{"formula": "Gd12CuIn3O24", "sg": "R-3", "xc": "r2SCAN", "remark": "the magnetic order is undecided", "net magnetic moment μ [μB/atom]": 0.05}
{"formula": "cubic antiperovskite Ni3CuN", "case": "non-spin-polarized", "xc": "r2SCAN", "heat of formation [eV per atom]": -0.01}
{"formula": "In2TeSe4", "sg": "I4/m", "xc": "r2SCAN+rVV10", "net magnetic moment μ [μB/atom]": 0.00}
{"formula": "Li3GdN2", "sg": "Ia-3, no. 206", "xc": "HSE06", "calculated bandgap energy [eV]": 3.02}
{"formula": "HgMoO4", "sg": "C2/c, no. 15", "case": "carriers: holes", "xc": "HSE06", "hole mass mh along the lowest-mass direction with the HSE06 hybrid functional [mₑ]": 0.87, "HSE06 hole effective mass along the heaviest direction [mₑ]": 2.64, "assured DOS mass md* for holes from HSE06 [mₑ]": 2.61, "p-type Fermi surface complexity factor calculated with the HSE06 hybrid functional": 2.1, "assured HSE06 complexity factor for holes": 2.1, "min[E_VB1(k) − E_VB2(k)] for the top two valence bands near the VBM (HSE06) [eV]": 0.00}
{"formula": "La2WMoO6", "sg": "P21/c, no. 14", "xc": "r2SCAN+U", "ρ [g cm⁻³]": 8.05, "formation energy ΔEcp relative to the most competing phases [meV atom⁻¹]": 87}
{"formula": "(11-20) CuAl31As31At surface", "sg": "R3m, no. 160", "xc": "r2SCAN", "surface energy per unit area [J/m2]": 0.79}
{"formula": "CeTh3O8", "sg": "R-3m", "xc": "r2SCAN", "calculated bandgap energy [eV]": 2.19}
{"formula": "Ba4Al6O13", "sg": "I-43m, no. 217", "xc": "r2SCAN", "elastic shear modulus [GPa]": 32, "Young modulus [GPa]": 85}
{"formula": "Ir13Al12Si16", "sg": "Pm-3m, no. 221", "xc": "PBEsol", "ρ [g cm⁻³]": 8.87, "formation energy ΔEcp relative to the most competing phases [meV atom⁻¹]": 5, "DOS at EF [per eV per atom]": 0.27}
{"formula": "(0001) WB2S4 surface", "sg": "P3m1, no. 156", "xc": "r2SCAN+rVV10", "surface energy per unit area [J/m2]": 0.18}
{"formula": "CdB2O4", "sg": "I-4, no. 82", "xc": "HSE06", "calculated bandgap energy [eV]": 5.52}
{"formula": "Nd2Ni2Al", "sg": "Immm", "xc": "r2SCAN", "bulk modulus B [GPa]": 84}
{"formula": "In2Nb3Mo3O12", "sg": "Pmm2", "xc": "r2SCAN", "heat of formation [eV per atom]": -2.15}
{"formula": "K3SrCaY3Mn4O16", "sg": "P21/m", "xc": "r2SCAN", "bulk modulus B [GPa]": 120}
{"formula": "CsPt2Zn3", "sg": "Cmcm, no. 63", "xc": "r2SCAN", "elastic shear modulus [GPa]": 22, "Young modulus [GPa]": 60}
{"formula": "NiPt4Te8", "sg": "P3m1", "xc": "r2SCAN+rVV10", "heat of formation [eV per atom]": -0.32}
{"formula": "Cu2HgSiSe2S2", "sg": "C2, no. 5", "xc": "HSE06", "calculated bandgap energy [eV]": 1.23}
{"formula": "BeAl2Ge2O8", "sg": "I41/acd", "xc": "r2SCAN", "net magnetic moment μ [μB/atom]": 0.00}
{"formula": "Cu16Se3S5", "sg": "P1, no. 1", "xc": "PET-MAD corrected by r2SCAN, by classical dynamics", "activation energy of copper self-diffusion in the defect-free crystal from molecular dynamics with a DFT-corrected interatomic potential [eV]": 0.18, "log₁₀ of the 600 K Cu self-diffusivity D* (defect-free lattice, may be an upper limit) [log₁₀ of cm²/s]": -4.99, "log₁₀ of the MD-simulated 600 K Cu ionic conductivity σ (defect-free lattice, DFT-corrected machine-learning potential, may be an upper limit) [S/cm]": 0.32}
{"formula": "Hf12Re5Os4Au5", "sg": "Cmmm, no. 65", "xc": "r2SCAN", "ρ [g cm⁻³]": 17.43, "formation energy ΔEcp relative to the most competing phases [meV atom⁻¹]": 21, "cohesive energy (E_coh) [eV per atom]": 6.87, "DOS at EF [per eV per atom]": 0.26}
{"formula": "Hf12O23", "sg": "P1, no. 1", "xc": "r2SCAN", "elastic shear modulus [GPa]": 97, "Young modulus [GPa]": 247}
{"formula": "W3C2", "sg": "P31m", "xc": "r2SCAN", "volume [Å³/atom]": 11.7}
{"formula": "Hf10Ta2Be4CdSi8Te4", "sg": "C2/m, no. 12", "xc": "r2SCAN+rVV10", "net magnetic moment μ [μB/atom]": 0.00}
{"formula": "SrCaPb2O6", "sg": "Pmn21, no. 31", "xc": "r2SCAN", "ρ [g cm⁻³]": 7.44, "formation energy ΔEcp relative to the most competing phases [meV atom⁻¹]": 14, "cohesive energy (E_coh) [eV per atom]": 4.59}
{"formula": "NiW2O6", "sg": "P42/mnm, no. 136", "xc": "r2SCAN", "elastic shear modulus [GPa]": 119, "Young modulus [GPa]": 304}
{"formula": "(101) Ti3V5Co8Cu3Si8 surface", "sg": "Pmm2, no. 25", "case": "non-spin-polarized", "xc": "r2SCAN", "surface energy per unit area [J/m2]": 2.20}
{"formula": "Ba2Ca2Cu3O8", "sg": "I4/mmm, no. 139", "xc": "r2SCAN", "heat of formation [eV per atom]": -1.97}
{"formula": "CrWSiO8", "sg": "C2221, no. 20", "xc": "r2SCAN+rVV10", "heat of formation [eV per atom]": -2.22}
{"formula": "(103) Li4Pr2BeSiO8 surface", "sg": "P-42m, no. 111", "xc": "r2SCAN", "surface energy per unit area [J/m2]": 1.12}
{"formula": "Ba3La2GeS4", "sg": "Cm, no. 8", "xc": "HSE06", "calculated bandgap energy [eV]": 0.46}
{"formula": "LaWN2", "sg": "Pnma, no. 62", "xc": "r2SCAN", "net magnetic moment μ [μB/atom]": 0.00}